First-principles data

[r²SCAN on HSE06 geometries] m-hafnium oxide, magnesium–fluorine complex (Mg_Hf–F_O), charge 0, spin 1/2, on the O site with 3 Hf at a mean 2.08 Å, about C1 symmetry, nucleus: O with 3 Hf at 2.04 to 2.18 Å, 2.64 Å from the atom with the most spin (remark: this charge is never the stable one): Voronoi atomic spin population ρ = 0.080 electrons